Calculated properties

At the PBEsol level, Ba₂SrMg (F4̄3m, No. 216) shows a mean atomic volume of 43.7 A^3/atom. At the PET-MAD-S 1.6 (machine-learned potential) level, ordered PbGe₀.₂₅Sn₀.₇₅ (Amm2, No. 38) (-1.6% isotropic strain within the (010) plane) shows a lowest zone-center optical phonon frequency (negative if imaginary) of 18.85 cm-1. According to PET-MAD-S 1.6 (machine-learned potential), ZnO (P6₃mc, No. 186) (+1% isotropic strain within the (112̄0) plane) has a lowest zone-center optical phonon frequency (negative if imaginary) of 29.89 cm-1. At the PBEsol+D3 level, SrMgNI (P6₃mc, No. 186) shows a calculated electronic band gap of 1.51 eV. At the LDA level, Ge3S4Te2 (P-3m1) shows an E_form of -0.20 eV per atom. At the r2SCAN+rVV10 level, ordered MnS₀.₇₅Se₀.₂₅ (Cm, No. 8) (constrained to the Cd₄S₃Se lattice) shows a largest atomic spin magnetic moment of 4.581 μB. According to r2SCAN, La₃YO (Pm3̄m, No. 221) has a lowest zone-center optical phonon frequency (negative if imaginary) of 87.72 cm-1. At the r2SCAN level, TiIrCu₂ (P4/mmm, No. 123) shows a calculated electronic band gap of 0.00 eV.